Compound & Case & Method & Remark & log10 of the uptake rate ratio of Ru(0001) to SiO2 at 150 °C \\
\hline
clean Ru(0001) surface versus an a-SiO2 surface with 4.1 OH groups per nm² & initial uptake of tricarbonyl(trimethylenemethane)ruthenium after the inhibitor acetylacetone (enol) (100 Pa; a layer with a one-molecule gap in each cell wherever it stays), 10 Pa precursor partial pressure & transition-state theory on optB88-vdW//r2SCAN+rVV10 (no better than guessing on published processes) & r2SCAN+rVV10 missed its lab check on sticking probabilities; first steps on ideal surfaces, not a film's selectivity; one patch of a glass that a learned potential made; the reference surface relaxed to a lower form; the slab has a lower form; this approach missed its lab check on selectivity; uptake on Ru(0001) is rough & 4.6 \\